At the r2SCAN meta-GGA level, V$_{4}$Mn$_{3}$Fe (space group Im-3m) shows a calculated energy band gap of 0.00 eV. At the r²SCAN+rVV10 level, CsCd2F5·2H2O (space group Immm) shows a G-modulus of 24 GPa and a Young's modulus of 64 GPa. At the r2SCAN meta-GGA level, BaCuSi (space group C2/m) shows a density of 4.90 g cm⁻³, an energy relative to the most stable decomposition products of -1 meV per atom, a crystal binding energy relative to isolated atoms of 3.91 eV atom⁻¹ and a N(E$_{F}$) of 0.55 per eV per atom. At the r2SCAN meta-GGA level, a neutral missing Cu atom (VCu) in CaY$_{3}$CuAu$_{3}$Si$_{4}$ (space group Cmcm) shows a M$_{tot}$(with vacancy) − M$_{tot}$(pristine) of 0.00 μB. At the r2SCAN meta-GGA level, the (010) surface plane of Nb$_{6}$AgBi (space group Cmcm) shows a ΔE$_{ads}$ of undissociated H$_{2}$O at the r²SCAN level of -0.31 eV. According to r2SCAN meta-GGA, ScInZr$_{2}$N$_{2}$ (space group P6$_{3}$/mmc) has a magnetic moment per atom of 0.00 Bohr magnetons per atom. At the r2SCAN meta-GGA level, Ru$_{4}$Ge$_{3}$ (space group I-43d) shows a volume per atom of 14.5 Å³/atom. According to r2SCAN meta-GGA, the (112) surface of LiPt4CuZnAl (space group P4/mmm) has a ΔE$_{ads}$ of undissociated H$_{2}$O at the r²SCAN level of -0.64 eV. At the r2SCAN meta-GGA level, Na$_{2}$La$_{2}$Ti$_{2}$SiO$_{10}$ (space group I4/mmm) (face: (0 0 1)) shows a contribution of {001} to the surface area of the equilibrium crystal shape (ECS) of 52 %. At the r2SCAN meta-GGA level, the (111) surface plane of CuSn$_{4}$S$_{8}$ (space group F-43m) shows a surface energy γ of 0.07 J m⁻². At the r2SCAN meta-GGA level, NiRh$_{3}$O$_{8}$ (space group Pmmm) shows a density of 6.83 g cm⁻³, a crystal binding energy relative to isolated atoms of 4.54 eV atom⁻¹ and a N(E$_{F}$) of 0.32 per eV per atom. At the r2SCAN meta-GGA level, NdTaO$_{4}$ (space group P2) (remark: 4f moments left out) shows a magnetic moment per atom of 0.00 Bohr magnetons per atom. At the r2SCAN meta-GGA level, Hf$_{3}$Co$_{2}$Si$_{3}$ (space group Cmcm) shows a minimum site-exchange energy of two unlike atoms of 1.98 eV. According to r²SCAN+rVV10, the (001) surface plane of TlIn$_{4}$Al$_{5}$F$_{30}$ (space group P-1) (remark: from the mean of two faces 0.5 eV apart) has an ionization potential (semilocal DFT) of 10.84 eV and a depth of the conduction band minimum below the vacuum level in semilocal DFT of 6.27 eV. At the r2SCAN meta-GGA level, Rb$_{2}$CdSn$_{2}$S$_{4}$ (space group Iba2) shows a volume per atom of 31.5 Å³/atom. At the r2SCAN meta-GGA level, Ni$_{6}$CdZnB$_{4}$ (space group Cm) shows a bulk modulus B of 197 GPa. According to r2SCAN meta-GGA, Co$_{8}$Ge$_{3}$As$_{5}$ (space group Pm) has a bulk modulus B of 173 GPa. At the r2SCAN meta-GGA level, Hf$_{4}$Ta$_{2}$TlPbB$_{8}$ (space group Pmm2) shows a volume per atom of 13.4 Å³/atom. At the r2SCAN meta-GGA level, TiTa$_{4}$Si$_{2}$Sb (space group I4/mcm) shows a calculated energy band gap of 0.00 eV. At the r²SCAN+rVV10 level, NaTiW$_{3}$Si$_{8}$N$_{16}$ (space group P-6m2) shows a bulk modulus B of 113 GPa. At the r2SCAN meta-GGA level, Sc6HfNb5O24 (space group P-1) shows a G-modulus of 65 GPa and a Young's modulus of 171 GPa. According to HSE06 hybrid DFT, MgIn2Ge3O10 (space group Amm2) has a calculated direct band gap of 2.40 eV. According to r²SCAN+D4, Li$_{3}$Pd$_{2}$ (space group I4/mmm) has a density of 5.81 g cm⁻³, an energy relative to the most stable decomposition products of 15 meV per atom and a N(E$_{F}$) of 0.23 per eV per atom. At the r²SCAN+rVV10 level, Sr2PdO3 (space group Immm) shows a G-modulus of 66 GPa and a Young's modulus of 165 GPa.